Crystal; Symmetry; System; Functional; Result; experiment
hexagonal ordered Ge0.75Si0.25; P-6m2, no. 187; under uniaxial strain of +1.5% in the [0001] direction; PBEsol; "strain energy per atom 2.287 meV/atom; uniaxial stress σ (positive in tension) 2.266 GPa"; -
hexagonal ordered CdSe0.5Te0.5; P-6m2, no. 187; -; PBEsol; "N(E) within ~0.2 eV of EF 0.156 states/eV per atom; mean magnitude of the group velocity on the Fermi surface 3.839 10⁵ m/s"; -
SnGeSe2; Pmc21; -; rev-vdW-DF2; average volume per atom 25.3 Å³/atom; -
tetragonal Ca2CoMoO6; I4/m, no. 87; -; r2SCAN; total magnetic moment per atom 0.00 Bohr magnetons per atom; -
rhombohedral InF3; R-3c, no. 167; geometry optimized from trigonal R32; HSE06; calculated E_gap 6.38 eV; band gap = 8.2 eV
tetragonal ordered BaZr0.5Ti0.5O3; P4/mmm, no. 123; (110) biaxial strain, ε = -1%; PET-OMat-S+D3(BJ) (machine-learned potential); average volume per atom 13.7 Å³/atom; -
trigonal ordered In0.5Al0.5Sb; P3m1, no. 156; under uniaxial strain of +2% in the [11-20] direction; PBEsol; me* 0.04 m_0; -
monoclinic Sc4Ir7Co; C2/m, no. 12; under uniaxial strain of +1.6% in the [001] direction; PBEsol; "N(E) within ~0.4 eV of EF 0.852 states/eV per atom; strain energy per atom 3.727 meV/atom; uniaxial stress σ (positive in tension) 4.687 GPa"; -